crystal  symmetry  theory  calculated band gap [eV]  experiment
α-Mg3Bi2  P-3m1  BEEF-vdW  0.0  Mg3Bi2 (amorphous): optical gap = 0.26 eV (film, 85 K, as deposited, unannealed, optical absorption)